Computed values

Crystal & Symmetry & Case & Method & Remark & Isotropic ²⁹Si hyperfine coupling a [MHz] & Axial ²⁹Si hyperfine coupling b (A∥ = a + 2b) [MHz] \\
\hline
diamond cubic elemental silicon & Fd-3m & Ga$_\text{Si}$-In$_\text{Si}$, charge -1, spin 1/2, about C3v symmetry, nucleus: Si with 4 Si at 2.35 to 2.36 Å, 7.94 Å from the atom with the most spin, mean of 3 alike & r²SCAN on HSE06 geometries & the isotropic part lacks core polarization & -9.73 & -1.55 \\